Computed values

crystal	case	theory	remark	anisotropic hf constant b(¹⁸¹Ta) (defined by A∥ = a + 2b) [MHz]
monoclinic zirconia	complex formed by substitutional Mg on the Zr site and substitutional Ta on the Zr site, charge 0, spin 1/2, about C1 symmetry, nucleus: Ta with 7 O at 1.87 to 2.29 Å, part of the defect, 4.26 Å from the atom with the most spin	PBEsol on HSE06 geometries	transition-metal guests' couplings missed their lab check; this charge is never the stable one; the isotropic part lacks core polarization	-0.12